DFT results

compound, space group, case, functional, remark, formation enthalpy [eV]
ZrTaC2, P4/mmm, "neutral Zr on the Ta site (Zr_Ta), pure-element reservoirs, 32-atom supercell", DFT-LDA, doubtful: it includes the strain energy of another functional's geometry, -0.9
Mg2Cu3Zn, R-3m, "neutral Cu vacancy (V_Cu), pure-element reservoirs, 24-atom supercell", SevenNet-l3i5 (machine-learned potential), -, 0.9
Hf2ZrTi2N5, C2/m, "neutral Hf on the Ti site (Hf_Ti), pure-element reservoirs, 30-atom supercell", r²SCAN+SOC, doubtful: it includes the strain energy of another functional's geometry, 0.0
BaSe3, P-421m, "neutral interstitial Se (Se_i), 32-atom simulation cell, Se-rich chemical potentials", DFT (PBEsol), -, 1.5
GaAl4P4As, Cm, "neutral Al vacancy (V_Al) (site 1 of 4), pure-element reservoirs, 30-atom supercell", PBEsol+D3(BJ), doubtful: it includes the strain energy of another functional's geometry, 5.3
In3Al2P4As, Cm, "neutral Al vacancy (V_Al) (site 1 of 2), pure-element reservoirs, 30-atom supercell", MACE-MPA-0+D3(BJ) (machine-learned potential), -, 3.6
WO3, P4/mmm, "neutral W vacancy (V_W), +2% biaxial (001) strain, 32-atom supercell, O-rich conditions", WC, doubtful: it includes the strain energy of another functional's geometry, 8.5
MgZnO2, R-3m, "neutral Mg on the Zn site (Mg_Zn), pure-element reservoirs, 32-atom supercell", SevenNet-0 (machine-learned potential), -, -2.8
In2Ga3P2As3, Cm, "neutral As-on-Ga antisite (next to 2 As and 2 P), 30-atom cell, from the pure elements", PET-OMat-S (machine-learned potential), -, 1.9
Sb2Se3, -, "neutral Sb-on-Se antisite (3-fold site) in a sheet, 35-atom cell, Se-rich", revPBE+D3(BJ), doubtful: it includes the strain energy of another functional's geometry, 1.8
In2NP, R3m, "neutral P vacancy (V_P), pure-element reservoirs, 28-atom supercell", DFT-LDA, doubtful: it includes the strain energy of another functional's geometry, 0.6
SnSi7Ge8, I-4m2, "neutral interstitial H (H_i), pure-element reservoirs, 32-atom supercell", r2SCAN meta-GGA, -, 1.6
LaCuOSe, P4/nmm, "neutral La vacancy (V_La), pure-element reservoirs, 32-atom supercell", DFT (PBEsol), -, 8.6
ceria (CeO2), Fm-3m, "neutral Cu interstitial, 24-atom cell, Ce-rich", r2SCAN meta-GGA, doubtful: it includes the strain energy of another functional's geometry, 3.1
Sc2InN3, Immm, "neutral In vacancy (V_In), pure-element reservoirs, 30-atom supercell", DFT (PBEsol), -, 4.8
Ga4Al2P5Sb, P1, "neutral P vacancy (V_P) (site 4 of 5), pure-element reservoirs, 24-atom supercell", PET-OMat-S (machine-learned potential), -, 2.9
ScBi2SbTe6, Cm, "neutral interstitial Bi (Bi_i), pure-element reservoirs, 30-atom supercell", DFT (PBE), doubtful: it includes the strain energy of another functional's geometry, 2.4
TiPtS4, P-3m1, "neutral Ti-on-S antisite (next to 3 Ti), 24-atom cell, from the pure elements", optB86b-vdW, doubtful: it includes the strain energy of another functional's geometry, 3.1
Ta2Nb3CN4, Cm, "neutral interstitial H (H_i), pure-element reservoirs, 30-atom supercell", DFT (PBEsol), -, 0.0
TaMoSe2Te2, P-6m2, "neutral Mo-on-Ta antisite, 24-atom cell, from the pure elements", MACE-MPA-0 (machine-learned potential), doubtful: it includes the strain energy of another functional's geometry, -0.1
C49 ZrSi2, -, "neutral Zr vacancy (V_Zr), 30-atom simulation cell, Si-rich chemical potentials", DFT (PBEsol), -, 1.6
Bi2O2Te, I4/mmm, "neutral interstitial Te (Te_i), pure-element reservoirs, 25-atom supercell", DFT (PBE), -, 3.2
Ba2SrTi3O9, P4mm, "neutral Ti vacancy (V_Ti) (site 1 of 3), pure-element reservoirs, 30-atom supercell", DFT-LDA, doubtful: it includes the strain energy of another functional's geometry, 15.6
LaPt4In, I-4m2, "neutral In vacancy (V_In), biaxially strained by +1% in the (001) plane, supercell of 24 atoms, pure-element chemical potentials", PET-OMAD-S (machine-learned potential), -, 0.9
Li3SrGaTe4, P-43m, "neutral Te vacancy (V_Te), pure-element reservoirs, 36-atom supercell", DFT (PBEsol), doubtful: it includes the strain energy of another functional's geometry, 1.6
Ge2Si, Pmn21, "neutral Ge vacancy (V_Ge) (next to 4 Si), 24-atom simulation cell, Ge-rich chemical potentials", DFT (PBE), doubtful, 2.5
Li2AuAgCd4, R3m, "neutral Li on the Ag site (Li_Ag), pure-element reservoirs, 32-atom supercell", MACE-MPA-0 (machine-learned potential), -, -0.6
ZnCd3O4, P-43m, "neutral O vacancy (V_O), pure-element reservoirs, 32-atom supercell", r2SCAN meta-GGA, -, 2.6
HgZn5Se6, Pm, "neutral Zn vacancy (V_Zn) (site 1 of 5), pure-element reservoirs, 24-atom supercell", DFT-LDA, doubtful: it includes the strain energy of another functional's geometry, 3.3
In6P3As2Sb, P-4m2, "neutral Sb on the As site (Sb_As), pure-element reservoirs, 24-atom supercell", PET-OMAD-S (machine-learned potential), -, 0.5
SrAg2Si2, I4/mmm, "neutral interstitial Si (Si_i), pure-element reservoirs, 25-atom supercell", r²SCAN+SOC, doubtful: it includes the strain energy of another functional's geometry, 2.9
Mg2SnSiN4, I-4, "neutral interstitial Sn (Sn_i), pure-element reservoirs, 32-atom supercell", DFT-LDA, doubtful: it includes the strain energy of another functional's geometry, 8.1